Simulation summary

Compound; Space group; Case; experiment; Theory; Remark; Result
PtPdTe₂Se₂; Pm; substitutional I impurity at the Te site (I_Te) (next to 2 Pd and 1 Pt), on 1 of 8 sublattice sites; -; MACE-MPA-0 (machine-learned potential); -; substitution energy E_sub 0.36 eV
Na₄Sb₄Se₇S; R3m; -; -; r2SCAN+D3(BJ); doubtful: it includes the strain energy of another functional's geometry; enthalpy of formation -0.75 eV atom⁻¹
tetragonal Pb₃O₄; -; -; formation enthalpy -734.7 kJ/mol (tetragonal, 298 K); DFT (PBE); doubtful: it includes the strain energy of another functional's geometry; enthalpy of formation -0.99 eV atom⁻¹
Ga4Sc3AlO12; P1; -; -; WC; doubtful: it includes the strain energy of another functional's geometry; E_mix (ref. GaAlO₃ and GaScO₃, both Cm) -15.24 meV per atom
HfSeS; P3̄m1; substitutional Zr impurity at the Hf site (Zr_Hf) (next to 6 Se), on 1 of 12 sublattice sites; -; PBE+D3(BJ); -; substitution energy E_sub 0.01 eV
ordered Si₁.₅Ge₁.₅N₄; Pm; -; -; DFT (PBE); doubtful: it includes the strain energy of another functional's geometry; enthalpy of formation -0.47 eV atom⁻¹
hafnon (HfSiO₄); -; (110) slab, film thickness 7.0 Å; -; DFT (PBEsol); -; E_surf 1.39 J/m²
MnZn; Pm3̄m; -; Mn0.50Zn0.50 (alloy, β1, CsCl type, Pm-3m): ordered moment 3.4 μB (for Mn, canted, total Mn moment, neutron diffraction); r2SCAN meta-GGA; -; "density of electronic states g(E) within roughly 0.4 eV on either side of the Fermi level 0.564 states/eV per atom; electron spin polarization in an energy window around E_F -33.70 %; largest local magnetic moment (spin contribution) 3.466 μB"
MgZnTe2; P3m1; (11-20) surface, 8.9 Å film; -; DFT (PBE); -; "mean distance to the closest neighbouring atom 2.679 Å; geometric slab thickness excluding atomic radii 7.398 Å; shortest interatomic distance d_min 2.600 Å"
RuCuAl₄; P4/mmm; -; -; DFT (PBEsol); -; "unit-cell edge length a 4.102 Å; lattice parameter c 5.781 Å; crystallographic density D_x 4.653 g/cm³; mean distance to the closest neighbouring atom 2.506 Å; shortest interatomic distance d_min 2.505 Å"
K₄Na₄O₂ICl₃; Amm2; -; -; r2SCAN meta-GGA; -; mean Cl NN distance 2.715 Å
rhombohedral WS₂; -; substitutional As impurity at the S site (As_S) (site 1 of 2), on 1 of 24 sublattice sites; -; PBE+D3(BJ); -; substitution energy E_sub 2.04 eV
Hf2ZrTiN4; Cmmm; -; -; DFT (PBEsol); -; "unit-cell edge length a 6.280 Å; lattice constant b 8.884 Å; lattice parameter c 3.147 Å"
Y₂Sc₃AlN₆; C2/m; -; -; PBE0; -; "theoretical max. energy gap near E_F 1.918 eV; theoretical energy gap between occupied and unoccupied states 1.918 eV"
HfTiTa4Nb2C8; P-1; -; -; DFT (PBEsol); -; enthalpy of formation -0.77 eV atom⁻¹
fluorite CaF₂; -; neutral H at an interstitial site (Hᵢ), simulation box of 24 atoms; -; r2SCAN meta-GGA; doubtful; largest local magnetic moment (spin contribution) 0.737 μB